Calculated properties

At the PBEsol ΔSCF on r2SCAN+rVV10 geometries level, a Si atom (bonded to N and 3 C) of intact adsorbed trimethyl(pyrrolidino)silane on adsorbate-free Cu(111) (surface coverage 0.67 nm⁻²) (remark: not checked against measurements) shows a core-level Si 2p3/2 binding-energy shift (relative to Si bonded to N and 3 C in gaseous SiMe3(NC4H8), after adding the adsorbate-free surface's work function) of -0.09 eV. According to HSE06 ΔSCF on r2SCAN+rVV10 geometries, a Si atom (in C8H23OSb2Si2; bonded to 3 C and Sb; one of 2 alike) of the adsorbed product of the step O-Sb(OEt)2* + Sb(SiMe3)3 → O-Sb(OEt)(Sb(SiMe3)2)* + SiMe3(OEt) (earlier: Sb(OEt)3 binds at O-H and loses OEt as EtOH) on (101) face of alpha-cristobalite SiO<sub>2</sub> carrying 4.9 hydroxyls per square nanometre as single silanols (surface coverage 0.61 nm⁻²) (remark: not checked against measurements; the product may have lower forms; less sure, as electrons probably drifted into a level that the hole pulls down) has a core-level Si 2p3/2 binding-energy shift (relative to Si bonded to 3 C and Sb in gaseous Sb(SiMe3)3) of 0.37 eV. According to PBEsol ΔSCF on r2SCAN+rVV10 geometries, a Si atom (in SiH3; bonded to 3 H, and to Ge of the surface) of reacted trisilylamine (split into SiH3 (on Ge) and H6NSi2 (on Si)) on bare Si0.5Ge0.5(100), with buckled dimers (p(2×2)) (coverage 0.82 per nm²) (remark: not checked against measurements; one random arrangement of the alloy; other products may be lower) has a shift in Si 2p3/2 binding energy from that of Si bonded to 3 H and N in SiH<sub>3</sub>(NSi<sub>2</sub>H<sub>6</sub>) vapor of -2.07 eV.